DFT results

When CoGaGe [F-43m] is calculated with r2SCAN meta-GGA, the energy of formation is -0.09 eV per atom.